| Formula | Space group | Theory | Result |
|---|---|---|---|
| tetragonal Co3Ce2P2N2 | I4mm | r2SCAN+rVV10 | heat of formation -1.07 eV per atom |
| cubic Fe2Co3Ca3O12 | Ia-3d | r2SCAN+U | mass density 4.28 g/cm^3 |
| Pd3C2 | Immm | r2SCAN | mass density 9.15 g/cm^3; decomposition energy (negative if stable) 882 meV per atom; cohesive energy per atom 4.62 eV per atom; N(E_F) 0.38 per eV per atom |
| rhombohedral Fe2Mn3Ni4Si3O16 | R3m | r2SCAN | cell volume per atom 9.9 Å3/atom |